formula	system	method	remark	Zn 2p core-level shift (CLS) from the mean Zn binding energy in the pristine film [eV]
a-InGaZnO (In:Ga:Zn = 5:1:6)	Zn atom (with a share of the trapped electrons; neighbours O at 1.90, 1.94 and 2.04 Å; nearest metal In at 2.53 Å; 2.26 Å from the defect) at interstitial H (charge -1; as a hydroxyl; nearest metals Zn at 2.3 Å, Zn at 2.4 Å, Zn at 2.5 Å, In at 2.5 Å and Zn at 2.8 Å)	r²SCAN ΔSCF	not checked against measurements; a learned potential made the glass; it may ionize in a larger cell; metals trap two of the electrons, and in HSE06 such forms are almost never as stable as charge +1; without the cell's charged background, about 0.2 eV higher per unit of positive charge	-0.21